formula & symmetry & case & theory & remark & result & measured \\
\hline
orthorhombic RbCN & Pmmn & - & TM & - & hole effective mass (harmonic mean over directions) 3.571 m_e & - \\
FrK3I4 & Cmmm & - & GGA-PBEsol & - & lowest ω_opt(Γ) (< 0 if imaginary) 23.09 cm^-1; direction-averaged optical dielectric constant 2.967; direction-averaged n(0) 1.722 & - \\
SnBi2Se2Te2 & R3m & +1.6% biaxial strain in the (0001) plane & vdW-DF-cx & - & atomic volume 32 Å3/atom & - \\
orthorhombic Al2Ga2N3Sb & Cmm2 & - & SCAN & - & electronic density of states near the Fermi level (within about 0.2 eV) 0.301 states/eV per atom & - \\
TaMoN & P4/nmm & - & r²SCAN & - & formation enthalpy -0.9 eV atom⁻¹ & - \\
tetragonal Ga4Pt3Sr & P4/mmm & - & HSE & - & formation enthalpy -0.8 eV atom⁻¹ & - \\
hexagonal CuCaGe & P-6m2 & - & HISS & - & calculated bandgap 0.0 eV & - \\
CsZn2GaSe4 & I222 & - & DD-r²SCANH & - & calculated minimum direct band gap 3.445 eV & - \\
6H-zinc(II) sulfide & - & - & HSE & - & calculated bandgap 3.4 eV & band gap 3.84 eV (6H) \\
tetragonal ZnCd2Se3 & I-4m2 & at 6 GPa & r²SCAN & - & a-axis length 4.076 Å; lattice parameter c 17.68 Å; calculated density 5.960 g cm⁻³; mean nearest-neighbour distance 2.489 Å; distance from selenium to the closest atom in its first coordination shell 2.408 Å; longest Se bond length in the first coordination shell 2.574 Å & - \\
Cs2Hg3Zr2S8 & P-1 & - & MACE-MPA-0 (machine-learned potential) & - & formation enthalpy -0.9 eV atom⁻¹ & - \\
Y2TaNbO8 & P2 & - & GGA-PBEsol & - & direction-averaged optical dielectric constant 4.838; direction-averaged n(0) 2.200 & - \\
tetragonal ZnRh2Ti & P4/mmm & - & PET-MAD-S 1.6 (machine-learned potential) & - & arithmetic mean of the Voigt and Reuss shear moduli 71.89 GPa; Hill Young's modulus EH 189.8 GPa; elastic stiffness constant C11 250.8 GPa; elastic stiffness constant C12 180.5 GPa; elastic stiffness constant C13 109.8 GPa; elastic stiffness constant C33 279.9 GPa & - \\
tetragonal KGaO2 (potassium metagallate) & I-42d & - & OFR2 & - & hole effective mass (harmonic mean over directions) 1.789 m_e & - \\
tetragonal Co5Cr & P4/mmm & - & MACE-MPA-0 (machine-learned potential) & without LO-TO splitting & highest Γ-point phonon frequency 226 cm^-1 & - \\
TiCu2Al & Fm-3m & +3% uniaxial strain along [110], other dimensions held & DFT-LDA & - & electronic density of states near the Fermi level (within about 0.2 eV) 0.421 states/eV per atom; ⟨vF⟩ 4.979 10⁵ m/s; E_strain 9.769 meV/atom; tension-positive uniaxial stress 7.752 GPa & - \\
monoclinic MnMoS4 (manganese tetrathiomolybdate) & P2/m & - & r²SCAN+rVV10 & - & calculated bandgap 0.0 eV & - \\
Cu2As & Fm-3m & on the lattice of Rh2As & MACE-MPA-0 (machine-learned potential) & - & lowest ω_opt(Γ) (< 0 if imaginary) 114.2 cm^-1 & - \\
cubic MgMnIn2F6 & Fm-3m & - & rev-vdW-DF2 & - & max. atomic spin moment ms 4.543 μ_B & - \\
hexagonal BaP & P-6m2 & - & RPA@r²SCAN & - & formation enthalpy -1.1 eV atom⁻¹ & - \\
rhombohedral NaLaO2 (sodium lanthanum oxide) & R3m & - & DSH & - & calculated bandgap 6.3 eV & - \\
LiAuO2 & C2/m & - & HSE & - & onset energy of strong light absorption (abs. coeff. 10/μm) 3.694 eV; optical reflectivity at a wavelength of 589 nm 15.14 %; refractive index n (λ = 589 nm) 2.274; extinction coefficient κ (λ = 589 nm) 0.000; refractive index n (λ = 193 nm) 1.739; extinction coefficient κ (λ = 193 nm) 0.979 & - \\
hexagonal InAg2Au3 & P-6m2 & - & PET-OMAD-S (machine-learned potential) & - & atomic volume 18 Å3/atom & - \\
L11 PtCu & R-3m & +4.5% biaxial strain in the (11-20) plane & r²SCAN & - & atomic volume 14 Å3/atom & - \\